Crystal; Space group; System; Theory; Remark; ⁹¹Zr isotropic hyperfine coupling constant [MHz]
HfZrO4; Pc; Ga on Hf's site next to a vacancy of O, polar orthorhombic phase, Hf and Zr in alternate (001) planes, charge -2, spin 1/2, on the O site with 2 Hf and 1 Zr at a mean 2.11 Å, about C1 symmetry, nucleus: Zr with 7 O at 2.05 to 2.30 Å, with the most spin; PBEsol on HSE06 geometries; "hardly checked against measurements for such a metal; much of the isotropic part may be the PAW potential's error; the isotropic part is numerically unsure by about 3 MHz; the orbital term is left out, and may be large; the isotropic part lacks core polarization"; 26.9
monoclinic ZrO2; -; defect pair of Y substituting for Zr and Cl substituting for O, charge +1, spin 1/2, on the O site with 3 Zr at a mean 2.09 Å, about C1 symmetry, nucleus: Zr with 6 O at 2.02 to 2.30 Å and 1 Cl at 2.47 Å, 2.3 Å from the atom with the most spin; DD-PBE0 on HSE06 geometries; "this charge is never the stable one; the isotropic part is numerically unsure by about 3 MHz; the isotropic part lacks core polarization"; 7.09
ZrSiO4; I41/amd; F on O's site next to a vacancy of O, charge 0, spin 1/2, about Cs symmetry, nucleus: Zr with 7 O at 2.08 to 2.29 Å and 1 F at 2.09 Å, 4.37 Å from the atom with the most spin; hybrid DFT (HSE06); "hardly checked against measurements for such a metal; this charge is never the stable one; much of the isotropic part may be the PAW potential's error; the isotropic part is numerically unsure by about 3 MHz; the orbital term is left out, and may be large; the isotropic part lacks core polarization"; -10.9
sapphire (Al2O3); -; defect pair of an interstitial H atom and Zr substituting for Al, charge -2, spin 1, about C3 symmetry, nucleus: Zr with 1 H at 1.78 Å and 6 O at 2.15 to 2.26 Å, part of the defect and with the most spin; hybrid DFT (HSE06); "hardly checked against measurements for such a metal; much of the isotropic part may be the PAW potential's error; the isotropic part is numerically unsure by about 3 MHz; the orbital term is left out, and may be large; the isotropic part lacks core polarization"; 117